Computed values

With r2SCAN, we obtain for Pb₄S₃ in C2/m, No. 12 a density of states N(E) averaged over approximately E_F ± 0.4 eV of 0.340 states/eV per atom.